BiSbO3 (Pna21) by r2SCAN+D3(BJ) (remark: doubtful: it includes the strain energy of another functional's geometry) => energy of mixing from Bi2O3 and Sb2O3 in the Pccn structure -14.37 meV/atom